Simulation summary

Na₂SnTeS₄ (I-4, No. 82) by r²SCAN+rVV10 → conduction-band effective mass 0.68 m0
Bi₄Se₃S₃ (Pmc2₁, No. 26) by r²SCAN+rVV10 → conduction-band effective mass 0.56 m0
LaVSe4 (P-1) by r²SCAN+rVV10 → conduction-band effective mass 2.20 m0
Cs2PtBr2F4 (I4/mmm) by r²SCAN+rVV10 → conduction-band effective mass 0.42 m0
KNa₂PrCl₆ (R3, No. 146) by r²SCAN+rVV10 → conduction-band effective mass 10.00 m0
Ni3(PO4)2 (Cmce) by r²SCAN+U → conduction-band effective mass 3.10 m0
Rb₂WI₂Br₄ (I4/mmm, No. 139) by r²SCAN+U+rVV10 → conduction-band effective mass 1.70 m0
Ba₃Si₄As₆ (P2₁/m, No. 11) by r²SCAN+rVV10 → conduction-band effective mass 0.40 m0
Mg₂Cd₃TeS₄ (I-4m2, No. 119) by r²SCAN+rVV10 → conduction-band effective mass 0.20 m0
K₃Na₃HgF₈ (R-3m, No. 166) by r²SCAN → conduction-band effective mass 0.91 m0
RbHg₃Br₇ (C2/m, No. 12) by r²SCAN+rVV10 → conduction-band effective mass 0.41 m0
KSrI₂Br (Cmcm, No. 63) by r²SCAN+rVV10 → conduction-band effective mass 0.61 m0
CH₈AsN₃O₄ (P2₁/c, No. 14) by r²SCAN+rVV10 → conduction-band effective mass 0.68 m0
Cs₃WH₈ (I-42m, No. 121) by r²SCAN → conduction-band effective mass 2.10 m0
SrZnF₄ (P2₁/c, No. 14) by r²SCAN → conduction-band effective mass 0.54 m0
Rb₃LaPm₂O₆ (C2/m, No. 12) by r²SCAN → conduction-band effective mass 0.64 m0
SrNi3(CO3)4 (R32) by r²SCAN+U → conduction-band effective mass 8.20 m0
Ba₂PbIrO₆ (C2/m, No. 12) by r²SCAN → conduction-band effective mass 1.10 m0
LiMgGa2Br5 (Cmc21) by r²SCAN+rVV10 → conduction-band effective mass 0.71 m0
Cs₃Ac₂NpS₆ (C2/m, No. 12) by r²SCAN+rVV10 → conduction-band effective mass 0.54 m0
FeNF₂ (C2/m, No. 12) by r²SCAN+U+rVV10 → conduction-band effective mass 13.00 m0
BaZnNpO5 (C2/c) by r²SCAN → conduction-band effective mass 3.60 m0
BaCu₂GeSe₄ (P3₁21, No. 152) by r²SCAN+rVV10 → conduction-band effective mass 0.15 m0
C₁₇H₁₃BrN₄O₂ (P-1, No. 2) by r²SCAN+rVV10 → conduction-band effective mass 4.80 m0